{"formula": "ordered Na0.5Li0.5YSe2", "sg": "Cm", "xc": "SevenNet-l3i5 (machine-learned potential)", "bulk modulus K [GPa]": 39}